Computed values

crystal	case	functional	remark	result
dissociation of an adsorbed C6 chain into CCCC* and C2* on the Ru(0001) surface	chain-C6: a chain of bare carbon atoms	rev-vdW-DF2	not checked against measurements	ΔE of reaction with adsorbates at infinite separation 0.01 eV
amorphous HfO2 surface with an OH density of 6.7 nm⁻²	reaction Hf(NMe2)4 → HfC8H24N4(H)* (in which the surface's O-H bond parts, with what it took from the surface in brackets; Hf(NMe2)4 = tetrakis(dimethylamido)hafnium) at a full inhibitor layer of hexamethyldisilazane (bound by SiMe3(NHSiMe3) + H* → SiC3H9* + SiC3H11N; 2.5 per nm²), less one molecule per cell,, 1.19 nm² cell	ωB97M-V//r2SCAN+rVV10	not checked against measurements; a product has no bond to the surface, and might desorb; one patch of a glass that a learned potential made	ΔE_rxn (separated reactants → adsorbed products) -1.17 eV